First-principles data

Within r²SCAN, Fe3Ni12Rh in P4/mmm is found to have a mean Bader atomic volume of iron of 10.2 Å3, a mean Bader atomic volume of nickel of 11.0 Å3 and a mean Bader atomic volume of rhodium of 14.3 Å3. Sr2Pt4CuGe3 in P-4m2 was studied in r²SCAN, where its mean Bader atomic volume of strontium equals 17.4 Å3, its mean Bader atomic volume of platinum equals 24.0 Å3, its mean Bader atomic volume of copper equals 13.8 Å3 and its mean Bader atomic volume of germanium equals 16.2 Å3. OsNa2Br6 in No. 14 was studied in r2SCAN+rVV10, where its mean Bader atomic volume of sodium equals 9.9 Å3, its mean Bader atomic volume of osmium equals 15.5 Å3 and its mean Bader atomic volume of bromine equals 34.2 Å3. Within r²SCAN, Zn3Ni8La3 in No. 71 is found to have a mean Bader atomic volume of lanthanum of 22.0 Å3, a mean Bader atomic volume of nickel of 15.1 Å3 and a mean Bader atomic volume of zinc of 15.2 Å3.